Computed values

r2SCAN+rVV10 run on monoclinic thallium carbodiimide [C2/m] finished: net magnetization = 0.00 μB/atom